Q: What does DFT (r2SCAN) give for nickel hafnium sulfide (NiHf₂S₄) [C2/m, #12]?
A: The shear modulus G is 46 GPa and the modulus of elasticity in tension is 115 GPa.

Task: estimate the hybrid DFT (HSE06) result for lanthanum tungsten oxide (La₂WO₆) [Pmn2₁, #31].
Answer: computed bandgap energy 4.41 eV

Q: What does DFT (r2SCAN) give for NaYBi₂MgI₁₂ [P312, #149]?
A: The cell volume per atom is 43.4 Å^3/atom.

Q: What does DFT (r2SCAN) give for a (0001)-oriented surface of titanium tantalum gold nitride (Ti₂TaAu₂N₂) [P6₃/mmc, #194] (remark: on (0001), next to Au)?
A: The H₂ dissociation barrier starting from the gas-phase molecule at the r2SCAN level is 0.87 eV, the r2SCAN saddle-point energy for H₂ dissociation is 0.87 eV and the r2SCAN final-state (FS) energy of H₂ split into neighbouring adsorbates is 0.75 eV.

Task: estimate the DFT (r2SCAN) result for NaZr₃C₂O₂ [R3̄m, #166].
Answer: mass density 5.74 g/cm3, E_coh per atom 6.84 eV/atom and electronic DOS g(E_F) 0.113 per eV per atom

Q: What does the study of doping limits (r2SCAN+rVV10, against HSE06's band edges) give for Ga₆Te₅Se [Cmc2₁, #36]?
A: The p-type dopability limit above the valence band edge is -1.05 eV.

Q: What does DFT (r2SCAN) give for Rb₃BO₃ [R3̄c, #167]?
A: The magnetization M is 0.00 Bohr magnetons per atom.

Task: estimate the hybrid DFT (HSE06) result for Ba2BiTaO6 [R-3] (remark: with spin-orbit coupling).
Answer: signed distance to the hull of all other phases (positive above) 41 meV/atom

Task: estimate the r2SCAN+rVV10 result for In₇P₅Te₃ [R3m, #160].
Answer: mass density 5.20 g/cm3, signed distance to the hull of all other phases (positive above) 33 meV/atom and E_coh per atom 3.25 eV/atom

Task: estimate the a fit to the RPA's screening (on r2SCAN's bands) result for danburite (CaSi₂B₂O₈).
Answer: inverse range of the dielectric screening 1.44 Å⁻¹

Task: estimate the RPBE against the same mixture relaxed again result for potassium manganese oxide (KMnO₄) [Pnma, #62] (compare: mixture).
Answer: RPBE formation energy with respect to the mixture of competing phases -276 meV/atom

In the lab, Ag (Fm-3m) shows a density of 10.5 g/cm³ (bulk) and a cohesive energy of 284 kJ/mol (heat of sublimation).
Q: What does r2SCAN+rVV10 give for body-centered cubic Ag?
A: The mass density is 10.49 g/cm3, the signed distance to the hull of all other phases (positive above) is 36 meV/atom, the E_coh per atom is 3.13 eV/atom and the electronic DOS g(E_F) is 0.27 per eV per atom.